Computed values

| Crystal | Symmetry | System | Theory | Remark | EA [eV] | experiment |
|---|---|---|---|---|---|---|
| (100) ordered ZnS<sub>0.8</sub>Te<sub>0.2</sub> surface | I-4m2 | t<sub>film</sub> = 7.8 Å | PBE | doubtful: the cells may differ in a second way, such as a distortion that only some of them made, so their differences needn't come from the stated change | 3.57 | - |
| zirconium trisulfide | - | ultrathin sheet | PBEsol | - | 4.94 | - |
| (11-20) Sn<sub>3</sub>CGe<sub>2</sub> surface | P3m1 | t<sub>film</sub> = 8.3 Å | PBE+rVV10L | - | 4.21 | - |
| (11-20) ordered Ge<sub>0.25</sub>Si<sub>0.75</sub> surface | R3m | hydrogen-terminated film, 7.8 Å thick | r2SCAN | - | 3.38 | - |
| Bi<sub>3</sub>SbTe<sub>6</sub> | - | neutral v<sub>Te</sub> center (site 5 of 6) in a sheet, supercell of 20 atoms | LDA | doubtful | 4.51 | - |
| (10-10) w-aluminum nitride surface | - | t<sub>film</sub> = 13.5 Å | SCAN | - | 2.70 | AlN (P63mc): electron affinity = 1.9 eV |
| (11-20) ordered In<sub>0.5</sub>Ga<sub>0.5</sub>As surface | P3m1 | t<sub>film</sub> = 10.5 Å | r2SCAN+D4 | - | 4.10 | - |
| CaHgF4 | Cmmm | (010) surface, 11.1 Å film | HSE06@PBE | - | 4.71 | - |
| (110) zincblende boron arsenide surface | - | t<sub>film</sub> = 6.7 Å | HSE06@PBE | - | 4.42 | - |
| (11-20) ordered Si<sub>0.5</sub>Ge<sub>0.25</sub>Sn<sub>0.25</sub> surface | P3m1 | hydrogen-terminated film, 6.1 Å thick | r2SCAN | - | 2.94 | - |
| ordered InSe<sub>0.5</sub>S<sub>0.5</sub> | R3m | ultrathin sheet, 1 ML | TPSS | doubtful | 4.43 | - |
| ordered In<sub>0.5</sub>Ga<sub>0.5</sub>S<sub>0.5</sub>Se<sub>0.5</sub> | P6<sub>3</sub>mc | ultrathin sheet, 2-layer-thick film | r2SCAN | doubtful | 3.80 | - |
| (11-20) Al<sub>4</sub>C<sub>2</sub>Si surface | R-3m | t<sub>film</sub> = 7.1 Å | PBE | - | 3.84 | - |
| HfZr<sub>2</sub>Se<sub>6</sub> | - | ultrathin sheet | RPBE | - | 4.98 | - |
| ordered Sn<sub>0.75</sub>Ge<sub>0.25</sub>C | - | ultrathin sheet | PBE | - | 3.29 | - |
| (010) tantalum pentoxide surface | Pmmn | t<sub>film</sub> = 13.0 Å | HSE06@PBE | - | 3.97 | Ta2O5 (phase not stated): electron affinity = 3.3 eV |